DFT results

Compound & Space group & System & Functional & Remark & Result \\
\hline
cubic SnNi$_{2}$Mg & Fm$\bar{3}$m & - & r2SCAN + Boltzmann transport with electron-phonon scattering & this method missed its lab check on Hall coefficients for a constant mean free path & ordinary weak-field Hall coefficient at 295 K (negative if electron-like) 0.402 ×10⁻¹⁰ m³/C; phonon-limited Hall mobility at 295 K 4.7 cm²/(V s) \\
the reaction SiClOCH(CH3)2* → CH3CH(CH3)O* + SiCl* on Si-terminated C49-TiSi2(021) (axes a < c < b) & - & - & r2SCAN+rVV10//rev-vdW-DF2 & not checked against measurements & reaction energy (each species adsorbed separately) -0.70 eV \\
methylated a-SiO$_{2}$ (SiOCH model) with 2.8 Si-CH$_{3}$ and 1.4 OH per nm² & - & reaction C4H10O3P* + H2O → BuPO3H2 + OH* at a full inhibitor layer of butylphosphonic acid (bound by BuPO3H2 + OH* → PC4H10O3* + H2O; 0.7 per nm²), 1.45 nm² periodic slab model & HSE06-D3(BJ)//r2SCAN+rVV10 & r2SCAN+rVV10 missed its lab check on layers' densities and losses; one patch of a glass that a learned potential made; the slab may have a lower form & reaction energy (from the separated reactants to the separated products) 0.67 eV \\
the gas-phase oxidative addition Ru(tmm)(CO)2 + CH3OH → RuH(CH3O)(tmm)(CO)2 & - & tmm: trimethylenemethane & PBE0-D3(BJ)//ωB97X-D3(BJ) & the same calculation in ωB97M-V missed its lab check on activation energies & activation enthalpy at 298 K (from separated reactants, singlet path) 89.3 kJ/mol \\
polar o-Hf$_{0.5}$Zr$_{0.5}$O$_{2}$ with 3.12% of the cations replaced by Sr and 1.56% of the O sites left vacant as compensation & - & (111) film with ε$_{xx}$ = ε$_{yy}$ = -2% in the film plane, one quasirandom Zr$_{16}$Hf$_{15}$SrO$_{63}$ supercell, monodomain, index 1 for the long axis, index 3 for the polarization direction relative to fluorite & r2SCAN+rVV10 & not checked against measurements & elastic constant C11 416 GPa; elastic constant C22 386 GPa; elastic constant C33 370 GPa; elastic constant C23 127 GPa; elastic constant C13 132 GPa; elastic constant C12 169 GPa \\
bare (100)-oriented silicon surface with asymmetric dimers in a primitive (2×2) pattern & - & O atom (in C5MoO5; bonded to C, and to Si of the surface) of reacted Mo(CO)6 (split into C5MoO5 (on Si) and CO (on Si)), coverage = 0.85/nm2 & r2SCAN+rVV10 & other products may be lower & bond length O-C 1.20 Å; bond length O-Si (to the surface) 1.91 Å; height above the adsorbate-free surface's top heavy atom 1.2 Å \\
HF$_{2}$⁻-induced rupture of the Si–Cl bond of Si(OH)$_{3}$-Cl in aqueous media & - & extra explicit waters: 3, etchant: 1 M, mechanism: associative & ωB97M-V/SMD//B3LYP-D4 & this method missed its lab check & Gibbs energy of the reactant complex relative to the separated reactants (25 °C) 4.9 kJ/mol; Gibbs energy of the first transition state relative to the separated reactants (Si-F forms and H transfer, 25 °C) 25.4 kJ/mol; Gibbs energy of the intermediate relative to the separated reactants (adduct, 25 °C) -5.1 kJ/mol; Gibbs energy of the second transition state relative to the separated reactants (Si-Cl breaks, 25 °C) -2.0 kJ/mol; Gibbs energy of the product complex relative to the separated reactants (25 °C) -62.8 kJ/mol \\
freestanding (111)-oriented Hf$_{0.5}$Zr$_{0.5}$O$_{2}$ thin film 2 cation layers thick, cut from the ferroelectric orthorhombic Pca2_1 phase & - & P ∥ c, alternating Hf/Zr planes, 4 H$_{2}$O(ads)/45 Å² on each face & r2SCAN+rVV10 & not checked against measurements & mean bond length of OH bound to 2 cations (at the polarization's negative face) 2.14 Å; mean Bader charge of OH bound to 2 cations (at the polarization's negative face) -0.69 e; mean Bader charge of H2O bound to no cations (at the polarization's negative face) 0.00 e; mean bond length of H2O bound to 1 cation (at the polarization's negative face) 2.32 Å; mean Bader charge of H2O bound to 1 cation (at the polarization's negative face) 0.02 e \\
amorphous TiO$_{2}$ with 4.1 OH/nm² & - & reaction O-H* + MoF6 → O-MoF5* + HF (with that O pulled off the surface in the product's settled form), 1.46 nm² periodic slab model & r2SCAN+rVV10 & this method missed its lab check on barriers; a higher saddle may lie on the way; an unconfirmed saddle; one patch of a glass that a learned potential made & activation barrier (from the adsorbed state) 0.67 eV; transition-state energy (relative to the separated reactants) -0.39 eV \\
the reaction SiIN(C(CH3)(NCH(CH3)2))(CH(CH3)2)* → iPr-amd* + SiI* on Ni/Si-terminated NiSi(111) & - & iPr-amd: N,N'-diisopropylacetamidinate & r2SCAN+rVV10//rev-vdW-DF2 & not checked against measurements; the surface itself rearranges & reaction energy (each species adsorbed separately) -0.94 eV \\
amorphous In-Ga-Zn oxide (In:Ga:Zn = 1:1:4) & - & Zn atom (bonded to 4 O; to 5 O without the defect; 2.35 Å from the defect) at an O vacancy holding one H (charge -1; as H on metal; the missing O was bonded to 1 In, 1 Ga and 1 Zn; nearest metals Ga at 2.0 Å, In at 2.1 Å, Zn at 2.4 Å, In at 3.2 Å and Zn at 3.5 Å) & HSE06 on r2SCAN geometries & such values missed their lab check; a learned potential made the glass; it may ionize in a larger cell; metals trap two of the electrons, and in HSE06 such forms are almost never as stable as charge +1; the sign means little, as η is near 1 & quadrupole coupling C_Q of ⁶⁷Zn -16.7 MHz \\
free pair of neutral lanthanum and tantalum atoms & - & lowest-energy electronic solution found, head-on encounter, energy as E$_{CM}$ & scalar-relativistic PBE0 & not checked against measurements & distance of closest approach (at 1000 eV) 0.753 Å; distance of closest approach (at 3000 eV) 0.557 Å \\
electron-impact ion-pair formation from gas-phase WSF giving WF⁺ and S⁻ & - & - & B2GP-PLYP-D3(BJ)//ωB97X-D3(BJ) & not checked against measurements & thermochemical threshold energy at 0 K 11.76 eV \\
tetragonal TiPbO$_{3}$ & - & Cl replacing O (ClO), substitutional site 1b, coordination number 1 with Ti ligands, mean bond length at the site 1.76 Å & r2SCAN with HSE06 band edges & a further charge may be stable; this method missed its lab check & highest stable charge 1 e; lowest stable charge 0.00 e \\
RuO$_{2}$_ads on ruthenium (10$\bar{1}$5) & - & - & detailed balance with unit sticking on rev-vdW-DF2 & this method missed its lab check on binding energies & log10 of the desorption rate constant in s⁻¹ (200 °C) -51.3; log10 of the desorption rate constant in s⁻¹ (300 °C) -39.3; log10 of the desorption rate constant in s⁻¹ (400 °C) -30.9 \\
amorphous In-Ga-O with In:Ga = 1:2 & - & In atom (bonded to 6 O; to 5 O without the defect; 3.14 Å from the defect) at interstitial H (charge +1; as a hydroxyl; nearest metals Ga at 2.5 Å, In at 2.6 Å, In at 2.6 Å, In at 2.9 Å and In at 2.9 Å) & r²SCAN & such values missed their lab check, which had only other elements; a learned potential made the glass; includes a lasting rearrangement of the glass & quadrupole coupling C_Q of ¹¹⁵In 111 MHz; field-gradient asymmetry η 0.73 \\